First-principles data

crystal; symmetry; system; theory; remark; result
Mo3W4; R-3m; -; r2SCAN; -; "cell parameter a 4.471 Å; cell parameter along the c axis 19.16 Å; crystallographic density Dx 15.37 g cm⁻³; mean nearest-neighbour distance 2.736 Å"
ordered In0.5Al0.25Ga0.25S; C2; C2 order with 33% unlike pairs; r2SCAN; -; cell volume per atom 24.8 Å³/atom
HgZn4S3Se2; Imm2; -; PET-OMat-S (machine-learned potential); without LO-TO splitting; highest optical phonon frequency at Γ 297 cm^-1
ordered LiHf0.5Zr1.5N3; Cm; -; HSE06; -; theoretical VBM–CBM gap 2.84 eV